First-principles data

compound  space group  system  functional  remark  result
ordered Hf0.5Zr0.5Ir  Cmcm  -  DFT-r2SCAN  -  unscreened Drude ħω_p 4.18 eV; minimum unscreened plasma energy over polarizations 2.19 eV; lowest plasmon energy 13.90 eV; solar absorptance at zero transmittance 44 %; daylight transmittance of a 10 nm film 22 %; hyperbolic window width 0.00 eV
Ge2SiSe4  P2_1/c  -  r²SCAN+rVV10  -  mean Bader atomic volume of germanium 20.6 Å³; mean Bader atomic volume of silicon 8.0 Å³; mean Bader atomic volume of selenium 32.7 Å³
Y5Al2Sb  I4/mcm  -  DFT-r2SCAN  -  per-atom electron population of the occupied Y(4d) states 2.0; centre of gravity of the occupied Y 4d states with respect to the Fermi energy -1.56 eV; per-atom electron population of the occupied Al(3p) states 2.5; centre of gravity of the occupied Al 3p states with respect to the Fermi energy -1.65 eV; per-atom electron population of the occupied Sb(5s) states 1.5; centre of gravity of the occupied Sb 5s states with respect to the Fermi energy -9.88 eV
Sr2CaIrO6  Fm-3m  -  DFT-r2SCAN  -  Sr-site V_zz 0.164 ×10²¹ V/m²; EFG asymmetry parameter η at the Sr site 0.00; absolute value of the nuclear quadrupole coupling constant of strontium 1.21 MHz; highest zero-field quadrupole resonance frequency of the Sr nuclei 0.202 MHz; Ca-site V_zz -0.135 ×10²¹ V/m²; EFG asymmetry parameter η at the Ca site 0.00
Ca2Ag5Al5  Amm2  -  DFT-r2SCAN  -  per-atom electron population of the occupied Ag(4d) states 9.8; centre of gravity of the occupied Ag 4d states with respect to the Fermi energy -5.61 eV; per-atom electron population of the occupied Al(3p) states 2.7; centre of gravity of the occupied Al 3p states with respect to the Fermi energy -3.24 eV
NiRhCu2  P4mm  -  DFT-r2SCAN  -  μ_Ni 0.77 μ_B; μ_Rh 0.81 μ_B
Cs2Tl2MnCl6  C2/m  -  r²SCAN+U+rVV10 shifted to the HSE06 gap  -  optical absorption edge at 1 μm⁻¹ (direct transitions only) 4.45 eV; calculated E_onset − E_g 0.28 eV; optical absorption edge at 10 μm⁻¹ (direct transitions only) 5.16 eV; α at 589 nm (direct transitions only) 0.00 per μm; photovoltaic efficiency limit of a 0.5 μm film from direct optical transitions 0.0 %
YAuSnS3  Cmcm  -  DFT-r2SCAN  -  effective mass of electrons 0.45 m₀
RbKCuF4  Cmcm  -  r²SCAN+U  -  calculated band gap 2.2 eV
TlTaOBr2Cl2  C2  -  r²SCAN+rVV10  -  m_h* (DOS) 0.75 m₀; effective DOS N_v (T = 300 K) 1.6e+19 per cm³; splitting of the top two valence bands 0.52 eV
SrBi4Ti4O15  Cmc2_1  -  DFT-r2SCAN  -  electron density-of-states effective mass 2.7 m₀; effective density of states for electrons at T = 300 K 1.1e+20 per cm³; energy offset of the second conduction band from the first 0.00 eV; hole effective mass m_h* 7.8 m₀; m_h* (DOS) 8.0 m₀; effective DOS N_v (T = 300 K) 5.6e+20 per cm³
BiCuO2  P6_3/mmc  -  DFT-r2SCAN  -  hydrostatic pressure coefficient of the energy gap -2.4 meV/GPa; calculated derivative of the band gap with respect to ln V 0.25 eV; calculated hydrostatic deformation potential of the lowest direct gap (dE/d ln V) -2.65 eV; B 106 GPa
La3Ag2N  Cmmm  -  DFT-r2SCAN  metallic, and in good metals electrons carry most of the heat  K/G 2.52; longitudinal wave speed c_L 3.78 km/s; transverse acoustic velocity 1.93 km/s; Debye velocity 2.16 km/s; T_Debye 222 K; κ_min 0.50 W/(m K)
Ni12Ge3Sb  P4/mmm  -  DFT-r2SCAN  -  real relative permittivity (n² − k²) at 633 nm -15; optical dielectric constant (imaginary part, 633 nm) 26
CuGaBr4  P-42c  -  r²SCAN+rVV10  -  volume per atom 28 Å³/atom
ZnFe2(SeO3)4  Pc  -  r²SCAN+U  -  electron effective mass along a 35 m₀; electron effective mass along [010] 38 m₀
CuIn3Sn  C2/m  -  DFT-r2SCAN  -  C_abs/V of a small sphere in water (400–700 nm) 6.8 μm²/μm³; C_abs/V of a small sphere in water (700–1350 nm) 1.6 μm²/μm³
CsScSn2F8  P-1  -  r²SCAN + SOC  -  hole-band spin splitting 0.00 meV; k-linear spin-splitting coefficient of the valence band 0.00 eV Å; conduction band spin-splitting energy 0.00 meV; conduction-band spin-splitting coefficient α 0.00 eV Å
Tl2CaMnCl6  R-3  -  r²SCAN+U+rVV10  -  maximum integrated spin magnetization within an atomic sphere 4.48 μ_B
LiBiGe3Te5  R3m  -  r²SCAN+rVV10 shifted to the HSE06 gap  -  long-wavelength refractive index 5.16; electronic dielectric constant 26.6; optical constant n at 589 nm 6.33; Δn (long-wavelength limit) 0.395; optical anisotropy Δn (589 nm) 1.041; optical absorption edge at 1 μm⁻¹ (direct transitions only) 1.23 eV
LiSr2PuSe4  P2/m  -  r²SCAN+rVV10  -  d_NN(Li–Se) 2.90 Å; d_NN(Pu–Se) 2.90 Å; d_NN(Sr–Se) 3.07 Å
Y4RuPt3  P4/mmm  -  DFT-r2SCAN  -  volume per atom 21 Å³/atom
Ba3MgSb2O9  P-3m1  Mössbauer hyperfine parameters of 121Sb  DFT-r2SCAN  -  isomeric shift of Sb referred to InSb 7.86 mm/s; Sb quadrupole coupling constant -2.37 mm/s; Sb-site V_zz 5.40 ×10²¹ V/m²; EFG asymmetry parameter η at the Sb site 0.00
CuMgF4  I4/mcm  -  r²SCAN+U  -  Cu-site V_zz -18.4 ×10²¹ V/m²; EFG asymmetry parameter η at the Cu site 0.01; absolute value of the nuclear quadrupole coupling constant of copper 98.0 MHz; highest zero-field quadrupole resonance frequency of the Cu nuclei 49.0 MHz; Mg-site V_zz 0.53 ×10²¹ V/m²; EFG asymmetry parameter η at the Mg site 0.00